First-principles data

Within MS0, Zr substituting for La (9-fold site) in La8As5P (I-4) (1 in 16) (remark: doubtful: it includes the strain energy of another functional's geometry) is found to have a substitution energy of 1.2 eV.

The (010) surface of NiCu2Sn4 (C2/m) (10.3 Å film) was studied in HSE12 (remark: doubtful: it includes the strain energy of another functional's geometry), where its surface formation energy equals 0.9 J/m^2.

A (101) film of Ca3La4 (about 11 Å thick ({771} on the underlying cubic axes)) was studied in BLYP, where its electronic density of states near the Fermi level (within about 0.2 eV) equals 1.406 states/eV per atom.

SnRh8 (110) (I4/mmm, no. 139) (11.5 Å slab) was studied in DFT-PBEsol, where its electron work function equals 5.1 eV.

The (100) surface of NbFeNi2 (I4/mmm) (7.2 Å film) was studied in HSEsol, where its calculated band gap Eg equals 0.0 eV.

Ca incorporated on the Nb sublattice in A15 niobium stannide (Pm-3n, no. 223) (1-in-24 replacement) was studied in DFT-PBEsol, where its electronic density of states near the Fermi level (within about 0.4 eV) equals 1.065 states/eV per atom.

Within r2SCAN+D3(BJ), Ga incorporated on the Pt sublattice (site 1 of 2) in Pt4TiSe10 (P-3m1, no. 164) (1-in-12 replacement) is found to have a cell length a of 3.697 Å, a cell parameter along the c axis of 26.90 Å, a ⟨d⟩ from the doped site to its 6 NNs of 2.564 Å and a volume change per atom of -0.944 %.

Within r2SCAN+SOC, GaPtGe (F-43m, no. 216) is found to have an electronic density of states near the Fermi level (within about 0.2 eV) of 0.310 states/eV per atom and a mean carrier speed at the Fermi energy of 9.162 10⁵ m/s.